Cd-doped γ-InSe (space group R3m), 2% Cd on the In sublattice, 3.4×10²⁰ cm⁻³, bulk layered host, neutral dopants in periodic supercell geometry at the site neighboring 3 Se and 1 In (top half of the layer in z), lattice held at undoped r2SCAN+rVV10 values, site sym. 3m, w/o SOC
functional: TASK on r2SCAN+rVV10 geometries
remark: the same calculation in HSE06 missed its lab check; another form is close in energy, and other methods may prefer it
calculated change in E_g with doping (host-like valence edge to host-like conduction edge): -0.015 eV

zincite (ZnO), complex of Li on the Zn site and Li at an interstitial site (Li_Zn–Liᵢ), charge 0, atom: Li with 4 O at 1.82 to 2.04 Å, 1 Li at 2.07 Å and 3 Zn at 2.45 to 2.54 Å, part of the defect
functional: r2SCAN ΔSCF
remark: such values missed their lab check, which had only other elements
Li 1s BE shift referenced to the lithium-on-zinc defect with charge -1: 1.16 eV
Li 1s BE shift due to initial-state effects, relative to the Li-on-Zn defect at q = -1: 1.43 eV
final-state contribution to the Li 1s core-level shift relative to Li on the Zn site in charge state -1: -0.27 eV